Simulation summary

DFT-PBEsol gives AlNb3N2 in P63/mmc, No. 194 (biaxially strained by -2% in the (0001) plane) an atomic volume of 12.6 Å³/atom.

DFT-PBEsol predicts that Al2O3 in Pbcn has a directionally averaged hole effective mass (harmonic mean) of 1.074 m₀.

HSE06+D3 predicts that Pt2TiS3Se3 in P3m1, No. 156 (biaxially strained by +0.8% in the (0001) plane) has an atomic volume of 20.8 Å³/atom.

DFT-r2SCAN predicts that hexagonal tantalum disilicide has a cell length a of 4.783 Å, a c-axis lattice parameter of 6.555 Å, a D_calc of 9.094 g/cm³ and a mean distance to the closest neighbouring atom of 2.567 Å. Measurements on TaSi2 (P6422) find a = 4.783, c = 6.565 Å (hexagonal) and a density of 9140 kg/m³ (C40).

r²SCAN50 predicts that Sn2NiMgO6 in R3, No. 146 (FM ordering) has a net magnetic moment μ of 0.20 Bohr magnetons per atom.

BEEF-vdW predicts that PtW2Ta in Fm-3m, No. 225 has an enthalpy of formation of 0.21 eV atom⁻¹.

DFT-HSE06 gives MnCd4S4Se in I-4, No. 82 (AFM stacking of FM (110) layers) a maximum atom-resolved spin moment of 4.465 Bohr magnetons.

WC predicts that AgKC2N2 in R-3m, No. 166 (remark: doubtful: it includes the strain energy of another functional's geometry) has an enthalpy of formation of 0.06 eV atom⁻¹. Experimentally, AgKC2N2 (P-31c) has a formation enthalpy of -16 kJ/mol.

WC predicts that AgSbH6 in I4/mmm, No. 139 has a density of states within about 0.4 eV of the Fermi energy of 0.128 states/eV per atom.

OFR2 predicts that TaSe2 in R-3m (+0.8% biaxial strain in the (0001) plane) has a density of states within about 0.2 eV of the Fermi energy of 0.587 states/eV per atom and a mean carrier speed at the Fermi energy of 4.591 10⁵ m/s.

rVV10 gives Mo3VS7Se in Cm, No. 8 an enthalpy of formation of -0.92 eV atom⁻¹.

PET-OMat-S (machine-learned potential) gives Ni8N in P42/mnm, No. 136 (remark: without LO-TO splitting) an ω_max(Γ) of 623 cm-1.